Calculated properties

r²SCAN gives the (110) surface of MgZnZrO4 in Imma (ending in half a plane of Zn over MgZrO4) a surface energy per unit area of 1.23 J/m².
r²SCAN+rVV10 predicts that the hexagonal cadmium sulfide(11-20) surface (CdS-terminated, with CdS beneath) has a surface energy per unit area of 0.54 J/m².
r²SCAN gives the hexagonal Zr5AlSn3(0001) surface in #193 (terminated by half a layer of Zr2Al, with Zr3Sn3 beneath) a surface energy per unit area of 1.70 J/m².
r²SCAN gives the (001) surface of YCuZn in C2/m (ending in YCu over Zn) a surface energy per unit area of 1.17 J/m².
r²SCAN gives the pyrite-type manganese diselenide(100) surface (Se-terminated, with Mn beneath) a surface energy per unit area of 0.35 J/m².
r²SCAN predicts that the (131) surface of ScHf3S6 in C2/m (ending in ScHf3S6 over ScHf3S6) has a surface energy per unit area of 0.61 J/m².
r²SCAN predicts that the (10-10) surface of NiIrF6 in P-31c (ending in NiF4 over Ir2F4) has a surface energy per unit area of 0.58 J/m².
r²SCAN predicts that the trigonal LaZrNi2Ge2(10-10) surface in #164 (NiGe-terminated, with LaZr beneath) has a surface energy per unit area of 1.86 J/m².
r²SCAN gives the (110) surface of cubic lithium oxide (Li2O) in #225 (terminated by half a layer of Li2O, with Li2O beneath) a surface energy per unit area of 0.94 J/m².
r²SCAN gives the trigonal Ba6NiPd(10-10) surface in #163 (Ba4Pd-terminated, with Ba4Ni2 beneath) a surface energy per unit area of 0.37 J/m².
r²SCAN predicts that the D022 niobium trialuminide(101) surface (terminated by half a layer of Al, with Al and Nb beneath) has a surface energy per unit area of 2.10 J/m².
r²SCAN+rVV10 predicts that the tetragonal Zr3Te2(001) surface in #139 (Te-terminated, with Zr beneath) has a surface energy per unit area of 0.23 J/m².
r²SCAN predicts that the orthorhombic Cu2Sc2O5(100) surface in #33 (O-terminated, with Cu, Sc and O beneath) has a surface energy per unit area of 1.40 J/m².
r²SCAN predicts that the rhombohedral SrZrN2(10-17) surface in #166 (terminated by half a layer of Sr, with N beneath) has a surface energy per unit area of 1.15 J/m².
r²SCAN gives the (10-11) surface of rhombohedral potassium lutetium sulfide (KLuS2) in #166 (terminated by half a layer of K, with S beneath) a surface energy per unit area of 0.64 J/m².
r²SCAN gives the (10-11) surface of BaGdO2 in R-3m (ending in half a plane of Gd over O) a surface energy per unit area of 0.64 J/m².
r²SCAN gives the monoclinic ScTi5N4(11-2) surface in #12 (ScTi5N4-terminated, with ScTi5N4 beneath) a surface energy per unit area of 1.72 J/m².
r²SCAN predicts that the tetragonal Nb5Mn4P4(110) surface in #87 (terminated by half a layer of Nb, with Nb and P beneath) has a surface energy per unit area of 2.71 J/m².
r²SCAN gives the orthorhombic Ba6Ge5N2(001) surface in #59 (terminated by 2 Ba, with Ge beneath) a surface energy per unit area of 0.61 J/m².
r²SCAN predicts that the orthorhombic CoPt(101) surface in #51 (Co-terminated, with Pt beneath) has a surface energy per unit area of 2.04 J/m².
r²SCAN predicts that the tetragonal Ni3Ge(101) surface in #139 (terminated by half a layer of Ge, with Ni beneath) has a surface energy per unit area of 2.10 J/m².
r²SCAN+rVV10 predicts that the tetragonal BaMg2Bi2(103) surface in #139 (Mg-terminated, with Bi beneath) has a surface energy per unit area of 0.50 J/m².
r²SCAN+U gives the (110) surface of cubic nickel orthotitanate (Ni2TiO4) in #227 (terminated by half a layer of NiO2, with NiTiO2 beneath) a surface energy per unit area of 1.69 J/m².
r²SCAN predicts that the FeB-type thorium monosilicide(100) surface (Th-terminated, with Si beneath) has a surface energy per unit area of 1.74 J/m².